DFT results

| Compound | Space group | Functional | Bulk modulus B [GPa] |
|---|---|---|---|
| BaMg2Al2N4 | Cm | r2SCAN meta-GGA | 137 |